beta-WSi<sub>2</sub> was studied in LDA (remark: doubtful: it includes the strain energy of another functional's geometry), where its energy relative to the MoSi<sub>2</sub>-type phase equals 67.00 meV per atom.